Calculated properties

r2SCAN+D4 run on (1 1 0) LaCu₂F₆ surface in C2/m, film 7.4 angstroms in thickness finished: net magnetic moment μ = 0.11 μB per atom
DFT (r2SCAN) run on ScGeNbO₆ in P4₂nm, neutral missing germanium atom, calculated in a cell of 36 atoms finished: calculated largest spacing between adjacent energy levels near the Fermi level = 1.816 eV, calculated gap between the highest occupied and lowest unoccupied levels = 0.350 eV
hybrid DFT (HSE06) run on Ni₂Ge in P6₃/mmc, substitutional manganese impurity at the nickel site (11-fold site), 1/24 substitution finished: mean density of states in a window of roughly ±0.4 eV centred on E_F = 0.375 states/eV per atom, spin polarisation of the electronic states near the Fermi level = 1.28 %, total spin moment per cell = 4.161 μ_B, maximum local spin moment = 3.954 μ_B
DFT (LDA) run on (1 0 0) Ru₂Co₃ surface in C2/m, film 10.9 angstroms in thickness finished: mean density of states in a window of roughly ±0.2 eV centred on E_F = 1.755 states/eV per atom, spin polarisation of the electronic states near the Fermi level = -11.65 %, maximum local spin moment = 1.403 μ_B
DFT (r2SCAN) run on (0 0 1) Pd₃AuSn surface in C2/c, film 9.2 angstroms in thickness finished: mean density of states in a window of roughly ±0.2 eV centred on E_F = 0.450 states/eV per atom
DFT (r2SCAN) run on (1 0 0) AcZn₂VN₄ surface in I4̄2m, film 5.3 angstroms in thickness finished: specific surface energy = 1.24 J/m^2
hybrid DFT (HSE06) run on LaYAl₂ in P4/mmm, substitutional indium impurity at the aluminum site, 1/16 substitution finished: mean density of states in a window of roughly ±0.4 eV centred on E_F = 0.359 states/eV per atom
rev-vdW-DF2 run on ordered Ba₀.₅Ca₀.₅ in R3̄m finished: mean density of states in a window of roughly ±0.4 eV centred on E_F = 1.355 states/eV per atom
DSH run on In2Si2O7 in C2/m, W substituting for In, 1 in 6 finished: calculated largest spacing between adjacent energy levels near the Fermi level = 3.471 eV, calculated gap between the highest occupied and lowest unoccupied levels = 2.963 eV, total spin moment per cell = 3 μ_B
hybrid DFT (HSE06) run on Mg₂La₃In in C2/m, substitutional cadmium impurity at the indium site, 1/4 substitution finished: mean density of states in a window of roughly ±0.4 eV centred on E_F = 0.812 states/eV per atom
DSH run on B-Nb2O5 in C2/c, Y substituting for Nb, 8.33% Y finished: calculated gap between the highest occupied and lowest unoccupied levels = 3.319 eV, total spin moment per cell = 2 μ_B, maximum local spin moment = 0.836 μ_B
DFT (r2SCAN) run on La2Pt4InSi3 in C222, Ge substituting for Si (4-fold site), 1 in 9 finished: mean density of states in a window of roughly ±0.4 eV centred on E_F = 0.470 states/eV per atom
DFT-PBEsol run on (1 0 0) IrPt₄Pd₃ surface in I4/mmm, film 5.8 angstroms in thickness (remark: doubtful) finished: mean density of states in a window of roughly ±0.2 eV centred on E_F = 1.861 states/eV per atom
DFT (r2SCAN) run on Ca₃PdGa₃Ge₂ in P31m finished: unit cell dimension a = 6.960 Å, cell length c = 4.350 Å
MACE-MPA-0 (machine-learned potential) run on MoPd4 in R-3m, (10-11) surface, 4.7 Å film finished: specific surface energy = 1.64 J/m^2
PBEsol+DMFT run on InSb in Cmcm, Mn substituting for In (site 1 of 2), 8.33% Mn finished: largest paramagnetic-state d-shell local moment at long times = 3.717 μ_B, maximum short-time (τ = 0) d-shell moment = 3.779 μ_B